Simulation summary

## α-CrSr2O4 in No. 139, (0 0 1) face, 18.8 Å film
r²SCAN results
DOS within ~0.2 eV of E_F: 0.440 states/eV per atom
near-E_F spin polarization: 100 %
largest local spin magnetic moment μ_spin: 1.992 Bohr magnetons